When hexagonal Mg₄PtRhSn₂ (#187) is calculated with r2SCAN, the absorption of a small sphere in water (400 to 700 nm) is 16 μm²/μm³ and the absorption of a small sphere in water (700 to 1350 nm) is 5.8 μm²/μm³.
We ran r2SCAN on YZnAl (P63/mmc) and found that its absorption of a small sphere in water (400 to 700 nm) is 19 μm²/μm³ and its absorption of a small sphere in water (700 to 1350 nm) is 6.6 μm²/μm³.
When orthorhombic CuRuY (#74) is calculated with r2SCAN, the absorption of a small sphere in water (400 to 700 nm) is 14 μm²/μm³ and the absorption of a small sphere in water (700 to 1350 nm) is 4.1 μm²/μm³.
We ran r2SCAN on SrPtSi (P213) and found that its absorption of a small sphere in water (400 to 700 nm) is 17 μm²/μm³ and its absorption of a small sphere in water (700 to 1350 nm) is 5.9 μm²/μm³.
When cubic GaNiPdRh (#216) is calculated with r2SCAN, the absorption of a small sphere in water (400 to 700 nm) is 15 μm²/μm³ and the absorption of a small sphere in water (700 to 1350 nm) is 4.8 μm²/μm³.
When U2IrC2 (I4/mmm) is calculated with r2SCAN, the absorption of a small sphere in water (400 to 700 nm) is 13 μm²/μm³ and the absorption of a small sphere in water (700 to 1350 nm) is 4.2 μm²/μm³.
We ran r2SCAN on tetragonal Ga₃Ir₄SnSr₂ (#115) and found that its absorption of a small sphere in water (400 to 700 nm) is 19 μm²/μm³ and its absorption of a small sphere in water (700 to 1350 nm) is 5.4 μm²/μm³.
We ran r2SCAN on tetragonal Ag₃PtTi₈ (#123) and found that its absorption of a small sphere in water (400 to 700 nm) is 14 μm²/μm³ and its absorption of a small sphere in water (700 to 1350 nm) is 3.9 μm²/μm³.